## Ba2CaPbS4 in P2/m
PET-OMat-S (machine-learned potential) results
bulk modulus B: 46 GPa

## Mg4HfGe3O12 in P-1
r2SCAN results
bulk modulus B: 204 GPa

## Cu4Zn2Ge2Se5S3 in P1
PET-OMat-S (machine-learned potential) results
bulk modulus B: 64 GPa

## In2B4P3Sb3 in P3m1
PBEsol results
bulk modulus B: 88 GPa

## HfV2Mo3 in Cmmm
PBEsol results
bulk modulus B: 208 GPa

## MgZr3P in Pm-3m
MACE-MPA-0 (machine-learned potential) results
bulk modulus B: 87 GPa

## Pd3MgCu2 in P-3m1
EAM (force field) results
remark: doubtful: it relaxed to a cell whose proportions differ from the given one's by over 8%
bulk modulus B: 126 GPa

## Sr4Ag2N in I4/mmm
PBEsol results
bulk modulus B: 34 GPa